DFT results

| Crystal | Space group | Case | Method | Specific surface energy [J m⁻²] |
|---|---|---|---|---|
| (110) MgTi<sub>3</sub>N<sub>4</sub> surface | No. 65 | terminated by a half layer of MgTi, with 2 N beneath | r²SCAN | 2.84 |
| (101) Y<sub>5</sub>Pt<sub>2</sub>Sb surface | No. 140 | terminated by a half layer of Y, with Y and Pt beneath | r²SCAN | 1.14 |
| (11-1) SnSi<sub>2</sub>O<sub>6</sub> surface | No. 15 | O-terminated, with Si beneath | r²SCAN | 1.14 |
| Y3Co4B4N3 | I4/mmm | (101) surface, ending in half a plane of Y over Co, B, N and Y | r²SCAN | 2.57 |